{"formula": "the aqueous cleavage of the Si-Sb bond of SiH2(OH)-SbH2 (a cluster model of antimony-doped silicon) by HF", "case": "3 further explicit waters, etchant at 1 mol/L, associative path", "xc": "LC-ωPBE-D3(BJ)/SMD//B3LYP-D4", "remark": "this method missed its lab check; in ωB97M-V/SMD it lies below a neighboring minimum, so is no barrier from that side", "Gibbs free energy of TS2 (Si–Sb bond cleavage) relative to the separated reactants at 25 °C [kJ/mol]": 55.1, "free energy of the H-transfer transition state TS3 relative to the isolated reactants at 25 °C [kJ/mol]": 39.1}